BaSrCaAg<sub>3</sub>O<sub>6</sub> (Cm) / hybrid DFT (HSE06) / transverse speed of sound in a polycrystal 2.253 km/s / elastic Debye temperature 304.5 K
Fe<sub>2</sub>CuCo<sub>2</sub>Pt<sub>4</sub> (C2/m) / MACE-MPA-0 (machine-learned potential) / transverse speed of sound in a polycrystal 2.266 km/s / elastic Debye temperature 316.8 K
HfTiRu<sub>6</sub>C (F-43m) / MACE-MPA-0 (machine-learned potential) / transverse speed of sound in a polycrystal 2.731 km/s / elastic Debye temperature 379.5 K
ZnSrBaP2 (Cmc2_1, No. 36) / DFT (PBEsol) / transverse speed of sound in a polycrystal 2.538 km/s / elastic Debye temperature 283.1 K
Y<sub>6</sub>CoBiSb (P-6) / PET-OMat-S (machine-learned potential) / transverse speed of sound in a polycrystal 2.135 km/s / elastic Debye temperature 235.3 K
ordered Cd<sub>2</sub>Se<sub>0.5</sub>S<sub>0.5</sub>Po (I-4) / DFT (r2SCAN) / transverse speed of sound in a polycrystal 1.468 km/s / elastic Debye temperature 154.6 K
Ag<sub>2</sub>Cu<sub>2</sub>Pd (Amm2) / SevenNet-0 (machine-learned potential) / transverse speed of sound in a polycrystal 1.761 km/s / elastic Debye temperature 240.2 K
Fe<sub>2</sub>Rh<sub>3</sub>Cu (P-3m1) / DFT (r2SCAN) / transverse speed of sound in a polycrystal 2.913 km/s / elastic Debye temperature 411.5 K
Lu<sub>8</sub>O<sub>8</sub>H<sub>5</sub>F<sub>3</sub> (R3m) / SevenNet-l3i5 (machine-learned potential) / transverse speed of sound in a polycrystal 2.457 km/s / elastic Debye temperature 356.2 K
ordered Ir<sub>3</sub>Sn<sub>0.25</sub>Ge<sub>0.75</sub> (P-42m) / PET-OMat-S (machine-learned potential) / transverse speed of sound in a polycrystal 2.294 km/s / elastic Debye temperature 311.1 K
Rb3Li3ZnCd2S6 (F222) / PET-MAD-S 1.6 (machine-learned potential) / transverse speed of sound in a polycrystal 2.075 km/s / elastic Debye temperature 239.8 K
ZnCu<sub>3</sub>O<sub>4</sub> (Pm-3m) / vdW-DF-C09 / transverse speed of sound in a polycrystal 2.906 km/s / elastic Debye temperature 463.4 K